Calculated properties

Formula & Symmetry & Functional & Magnetic moment [μB per atom] \\
\hline
monoclinic (H₃O)Cl·H₂O & Cm & r2SCAN+rVV10 & 0.00 \\
hexagonal ReB₂ & - & r2SCAN & 0.00 \\
tetragonal Ba1 O1 Sr1 Te1 & P4/nmm & r2SCAN+rVV10 & 0.00 \\
monoclinic As2 I3 Sb1 Te3 & C2/m & r2SCAN+rVV10 & 0.00 \\
orthorhombic Cl1 Mn1 O3 & Cmc2₁ & r2SCAN+rVV10 & 0.00 \\
CaMnInO4 & C2 & r2SCAN & 0.00 \\
orthorhombic Cd1 Na2 S2 & Pccn & r2SCAN & 0.00 \\
monoclinic Bi1 Cs1 O2 & C2/c & HSE06 & 0.00 \\
tetragonal Co8 P1 & I4/mmm & r2SCAN & 1.56 \\
BaMg2F6 & Fm-3m & r2SCAN & 0.00 \\
orthorhombic Ca1 N1 O2 Ta1 & I2₁2₁2₁ & HSE06 & 0.00 \\
CsGaSi2S6 & P1 & PBE & 0.00 \\
tetragonal Co2 Li1 Se2 & I4/mmm & r2SCAN & 0.00 \\
monoclinic B1 Cl1 O3 Si1 & Pc & vdW-DF-cx & 0.00 \\
rhombohedral Cl2 Cs1 I1 & R-3m & r2SCAN & 0.00 \\
orthorhombic Au1 Cl4 Cs2 & Cmmm & HSE06 & 0.00 \\